* rhombohedral CdPbSSe (space group No. 160): HSE06 calculated band gap 1.7 eV
* MgSiN2, (110) film, about 10 Å thick (on the ordered crystal's own axes): HSE06@PBE calculated smallest direct gap 4.151 eV